At the HSE06+D3 level, AlSeCl [P3m1] shows a volume of 26.7 Å³/atom.
According to PET-OMAD-S (machine-learned potential), Y2ZnAl3 [P6_3/mmc] has a volume of 19.5 Å³/atom.
According to DFT-PBEsol, AuCuAl [P3m1] has a volume of 14.4 Å³/atom.
At the optB88-vdW level, Hf2ZrS5Se [Cm] shows a volume of 22.7 Å³/atom.
According to DFT-PBEsol, MgCdSi2P4 [I-4] has a volume of 20.8 Å³/atom.
At the DFT-PBEsol level, TlPbGaF6 [P3] (remark: doubtful) shows a volume of 16.4 Å³/atom.
According to DFT (LDA), TaRu2Co [P4/mmm] has a volume of 13.2 Å³/atom.
At the PET-OMat-S (machine-learned potential) level, ordered HgS0.5Se0.5 [P3m1] shows a volume of 28.9 Å³/atom.
According to DFT (r2SCAN), MgCd4S2Se3 [R3m] has a volume of 26.9 Å³/atom.
According to HSE12, Sr5CaAg4Zn2 [C2/m] has a volume of 30.3 Å³/atom.
According to DFT-PBEsol, ZnSiN2 [I-42d] (+2% biaxial strain in the (110) plane) has a volume of 10.5 Å³/atom.
According to HISS, In2Au4PBi [I4/mmm] (remark: doubtful: it relaxed to a cell whose proportions differ from the given one's by over 8%) has a volume of 22.0 Å³/atom.